Calculated properties

According to r2SCAN, F-doped ZnO (P63mc, 2.08% of O sites substituted, 8.8×10²⁰ cm⁻³) (host at its undoped r2SCAN lattice constants, with an ordered array of neutral impurities) (remark: the same calculation in HSE06 missed its lab check) has a spin-orbit correction to the optical effective mass m*_opt in a rigid-band model of the pristine host at equal electron density of 0.0 %.
According to r2SCAN, As-site-doped InAs (F-43m) with 5.6×10²⁰ Se atoms per cm³ (3.12% of that sublattice) (periodically repeated neutral impurities, r2SCAN+rVV10 lattice of the pure host) (remark: the same calculation in HSE06 missed its lab check) has a spin-orbit correction to the optical effective mass m*_opt in a rigid-band model of the pristine host at equal electron density of 0.0 %.
According to r2SCAN, InP (F-43m) with Se on 3.7% of the P sites (7.3×10²⁰ cm⁻³) (periodic array of neutral dopants, at the undoped r2SCAN+rVV10 lattice) (remark: the same calculation in HSE06 missed its lab check) has a spin-orbit correction to the optical effective mass m*_opt in a rigid-band model of the pristine host at equal electron density of 1 %.
At the r2SCAN level, titanium-doped In2O3 (Ia-3) containing 9.5×10²⁰ cm⁻³ of substitutional Ti_In (3.12% of that sublattice) (periodic array of neutral dopants, site beside 6 O, at the undoped r2SCAN lattice, site symmetry 2) (remark: the same calculation in HSE06 missed its lab check; another form is close in energy, and other methods may prefer it) shows a spin-orbit correction to the optical effective mass m*_opt in a rigid-band model of the pristine host at equal electron density of 0.0 %.
According to r2SCAN, β-Ga2O3 (C2/m) with Sn on 8.33% of the Ga sites (3.2×10²¹ cm⁻³) (periodic array of neutral dopants, site beside 6 O, at the undoped r2SCAN lattice, site symmetry m) (remark: the same calculation in HSE06 missed its lab check) has a spin-orbit correction to the optical effective mass m*_opt in a rigid-band model of the pristine host at equal electron density of 0.0 %.
According to r2SCAN, Si3Ge (P-4m2) at a substitutional Al doping level of 1.5×10²¹/cm³ (4.17% of Si positions) (ordered alloy, periodic array of neutral dopants, site beside 2 Si and 2 Ge, at the undoped r2SCAN lattice, site symmetry mm2) (remark: the same calculation in HSE06 missed its lab check; another form is close in energy, and other methods may prefer it) has a relative spin-orbit correction to the hole conductivity mass (host bands held rigid, equal hole density) of 2 %.
At the r2SCAN level, InAs (F-43m) with 6.25% of the As atoms replaced by Te (1.1×10²¹ cm⁻³) (periodically repeated neutral impurities, r2SCAN+rVV10 lattice of the pure host) (remark: the same calculation in HSE06 missed its lab check) shows a spin-orbit correction to the optical effective mass m*_opt in a rigid-band model of the pristine host at equal electron density of 0.0 %.
According to r2SCAN, ZnO (P63mc) with Hf on 6.25% of the Zn sites (2.6×10²¹ cm⁻³) (periodic array of neutral dopants, at the undoped r2SCAN lattice) (remark: the same calculation in HSE06 missed its lab check) has a spin-orbit correction to the optical effective mass m*_opt in a rigid-band model of the pristine host at equal electron density of 0.0 %.
At the r2SCAN level, Ge-site-doped SiGe (F-43m) with 3.7×10²⁰ Sb atoms per cm³ (1.56% of that sublattice) (neutral dopants arranged periodically in an ordered alloy, cell fixed to the undoped r2SCAN cell) (remark: the same calculation in HSE06 missed its lab check) shows a spin-orbit correction to the optical effective mass m*_opt in a rigid-band model of the pristine host at equal electron density of 0.0 %.
At the r2SCAN level, Si3Ge (P-4m2) doped with indium to 3.8×10²⁰ cm⁻³ (1.04% of the silicon sites) (ordered alloy, periodic array of neutral dopants, site beside 2 Si and 2 Ge, at the undoped r2SCAN lattice, site symmetry mm2) (remark: the same calculation in HSE06 missed its lab check; another form is close in energy, and other methods may prefer it) shows a relative spin-orbit correction to the hole conductivity mass (host bands held rigid, equal hole density) of 8 %.
According to r2SCAN, In2O3 (Ia-3) with Sn on 6.25% of the In sites (1.9×10²¹ cm⁻³) (periodic array of neutral dopants, site beside 6 O, at the undoped r2SCAN lattice, site symmetry -3) (remark: the same calculation in HSE06 missed its lab check; another form is close in energy, and other methods may prefer it) has a spin-orbit correction to the optical effective mass m*_opt in a rigid-band model of the pristine host at equal electron density of 0.0 %.
According to r2SCAN, InAs (F-43m) with Se on 3.7% of the As sites (6.6×10²⁰ cm⁻³) (periodic array of neutral dopants, at the undoped r2SCAN+rVV10 lattice) (remark: the same calculation in HSE06 missed its lab check) has a spin-orbit correction to the optical effective mass m*_opt in a rigid-band model of the pristine host at equal electron density of 0.0 %.